Calculated properties

Compound; Symmetry; Method; Result
LaCu2Ga; P63/mmc; r2SCAN meta-GGA; "unscreened plasma energy of free electrons 4.44 eV; least unscreened plasma energy over polarisations 3.24 eV; lowest plasmon 12.57 eV; plasmonic quality −ε1/ε2 at 633 nm 0.40; sunlight absorbed by an opaque piece 39 %; daylight through a 10 nm film 34 %"
Cu6Pt5; P1; r2SCAN meta-GGA; "mean Bader charge (Pt) -0.39 e; mean Bader charge (Cu) 0.33 e"
ScKFr2Br6; Fm-3m; HSE06 hybrid DFT; "calculated least direct gap 4.71 eV; calculated band gap with spin-orbit coupling 4.59 eV; calculated least direct gap with spin-orbit coupling 4.62 eV"
Ni9LaSr2; R-3m; r2SCAN meta-GGA; "plasma frequency 2.63 eV; rms Fermi velocity 2.57 ×10⁵ m/s; resistivity times mean free path 19.9 ×10⁻¹⁶ Ω m²; lowest plasma frequency 2.35 eV; highest plasma frequency 2.76 eV; resistivity times mean free path along best axis 18.3 ×10⁻¹⁶ Ω m²"
Hg2BaK2Se4; C2/m; r2SCAN+rVV10 shifted to the HSE06 gap; "calculated onset above band gap 0.13 eV; onset of direct absorption at 10 per μm 2.45 eV; direct absorption at 589 nm 7.3 per μm; efficiency of an ideal solar cell 0.5 μm thick by direct absorption 27.0 %"
Ga6IrMg2; P-3m1; r2SCAN meta-GGA; "nearest neighbours (Ir–Ga) 2.59 Å; nearest neighbours (Mg–Ga) 2.94 Å"
gamma-Zn8Cu5; -; r2SCAN meta-GGA; "wavelength (dip in reflectance) 530 nm; reflectance (dip in reflectance) 64 %"
In5Zr4Sc; P4/mmm; r2SCAN meta-GGA; "log moment slope with log volume 0.93; hydrostatic bulk modulus 93.1 GPa"
Rb3I2Br; P-3m1; r2SCAN+rVV10; "electrons per atom (filled shells, Rb 4p) 6.0; band centre from the valence band top (filled shells, Rb 4p) -9.37 eV; electrons per atom (filled shells, I 5p) 5.7; band centre from the valence band top (filled shells, I 5p) -0.43 eV; electrons per atom (filled shells, Br 4p) 5.8; band centre from the valence band top (filled shells, Br 4p) -1.03 eV"
MnCrZr; Pm; r2SCAN meta-GGA; states at the Fermi level 0.69 per eV per atom
Cu2Ni5Co2; C2/m; r2SCAN meta-GGA; "resistivity times mean free path along worst axis 9.85 ×10⁻¹⁶ Ω m²; spin polarisation of current 74 %"
MnRb2P2S6; P21/c; r2SCAN+rVV10; "Neel temperature 7.0 K; mean field temperature 29 K; Curie Weiss temperature -30 K"